Q: What does GGA-PBEsol give for a (100)-oriented surface of Zr8Au [I4/mmm] (film thickness 4.8 Å)?
A: The electronic DOS in a window of about ±0.2 eV centered on the Fermi energy is 1.731 states/eV per atom.

Task: estimate the HSE06 hybrid DFT result for ordered Ga0.75Al0.25P [I212121].
Answer: calculated max. energy gap near E_F 2.284 eV and calculated HOMO-LUMO gap 2.284 eV